Task: estimate the DFT (r2SCAN) result for Rh2FeCuF12 (space group P-1, No. 2) (remark: doubtful: it includes the strain energy of another functional's geometry).
Answer: heat of formation -1.98 eV/atom